Simulation summary

- Sc2Rh3Ga9 in C2/c, (310) surface: r²SCAN surface energy 1.57 J/m2